First-principles data

PBEsol predicts that a neutral Se vacancy in SrLaTeSe (space group R3m) (28-atom cell, from the pure elements) has a defect formation energy of 4.62 eV. HSE06 gives the neutral point defect Vac(Ba) in AgAu4Ba2Si3 (space group P-4m2) (30-atom cell, chemical potentials of the pure elements) (remark: doubtful: it includes the strain energy of another functional's geometry) a defect formation energy of 3.58 eV. r2SCAN predicts that the neutral point defect Vac(As) (site 3 of 7) in As7GaIn7P (space group P1) (32-atom cell, chemical potentials of the pure elements) has a defect formation energy of 2.66 eV. r2SCAN predicts that a neutral Cu vacancy (6-fold site) in LaNiCu2 (space group R3m) (32-atom cell, from the pure elements) has a defect formation energy of 1.44 eV. optPBE-vdW gives the neutral point defect O(i) in CrPd3 (space group Fmmm) (32-atom simulation cell, Pd-rich chemical potentials) (remark: doubtful: it includes the strain energy of another functional's geometry) a defect formation energy of -0.21 eV. r2SCAN gives a neutral Nb-on-Zr antisite in Zr2TaNbTe8 (space group P-3m1) (36-atom cell, from the pure elements) (remark: doubtful: it includes the strain energy of another functional's geometry) a defect formation energy of 1.61 eV. PBEsol predicts that the neutral point defect Vac(Sc) in Mg2ScZn (space group F-43m) (32-atom cell, chemical potentials of the pure elements) (remark: doubtful) has a defect formation energy of -0.19 eV. PBEsol predicts that the neutral point defect Vac(Ga) (next to 2 As, 1 P and 1 Sb) in AsGa4P2Sb (space group Pm) (32-atom cell, chemical potentials of the pure elements) (remark: doubtful) has a defect formation energy of 1.97 eV. SevenNet-0 (machine-learned potential) predicts that the neutral point defect Vac(Ni) in CuNi4Zr (space group F-43m) (24-atom cell, chemical potentials of the pure elements) has a defect formation energy of 1.12 eV. PBEsol gives a neutral Si-on-Sn antisite in SnSi4 (space group I-4m2) (30-atom cell, Sn-rich) a defect formation energy of -0.54 eV. rVV10 gives a neutral S vacancy (site 5 of 5) in W3VS5Se3 (space group P3m1) (36-atom cell, from the pure elements) a defect formation energy of 3.40 eV. HSE06 predicts that a neutral Zr-on-Ti antisite (site 2 of 3) in Zr2Ti3NbN6 (space group Pm) (24-atom cell, from the pure elements) (remark: doubtful: it includes the strain energy of another functional's geometry) has a defect formation energy of -0.06 eV. MACE-MPA-0 (machine-learned potential) predicts that the neutral point defect Au(i) in AuInO2 (space group R-3m) (28-atom cell, chemical potentials of the pure elements) has a defect formation energy of 2.37 eV. r2SCAN gives the neutral point defect Vac(Cu) (site 3 of 3) in Cu6LaNi6 (space group C2/m) (26-atom cell, chemical potentials of the pure elements) a defect formation energy of 1.09 eV. HSE06 predicts that the neutral point defect Mn(i) in CaMnOS (space group Cmc21) (32-atom cell, chemical potentials of the pure elements) (remark: not the ground state) has a defect formation energy of 3.44 eV. PET-MAD-S 1.6 (machine-learned potential) gives the neutral point defect Ir(Sc) (14-fold site) in Ir2Sc3Zn (space group P4/mmm) (24-atom cell, chemical potentials of the pure elements) a defect formation energy of 1.51 eV. SOGGA predicts that the neutral point defect Vac(O) (site 3 of 4) in CaCuO8W2 (space group P-1) (36-atom cell, chemical potentials of the pure elements) (remark: doubtful: it includes the strain energy of another functional's geometry) has a defect formation energy of 3.02 eV. HSE06 gives the neutral point defect Vac(C) in CGe14Sn (space group P3m1) (64-atom cell, chemical potentials of the pure elements) (remark: doubtful: it includes the strain energy of another functional's geometry) a defect formation energy of -2.73 eV. PBEsol gives the neutral point defect Vac(Sb) in La2Sb2Y (space group P4/mbm) (30-atom cell, chemical potentials of the pure elements) a defect formation energy of 3.70 eV. PET-OMat-S (machine-learned potential) predicts that the neutral point defect Vac(S) (site 5 of 6) in Mo3S6Te2Ti (space group P1) (24-atom cell, chemical potentials of the pure elements) (remark: doubtful: it includes the strain energy of another functional's geometry) has a defect formation energy of 2.98 eV. PBEsol gives a neutral Ti-on-Pd antisite in Ti3CoPd2 (space group P4/mmm) (24-atom cell, from the pure elements) a defect formation energy of 1.39 eV. SCAN+rVV10 predicts that a neutral W-on-Cr antisite in WCr4Al (space group F-43m) (24-atom cell, from the pure elements) (remark: doubtful: it includes the strain energy of another functional's geometry) has a defect formation energy of 0.45 eV. PBEsol gives a neutral Ta vacancy (next to 4 Mo and 10 Ta) in Ta3Mo (space group P4/nmm) (32-atom cell, Ta-rich) a defect formation energy of 4.07 eV. r2SCAN predicts that the neutral point defect Vac(Sb) in a sheet of SbSe3Si (30-atom cell, chemical potentials of the pure elements) (remark: doubtful) has a defect formation energy of 1.79 eV.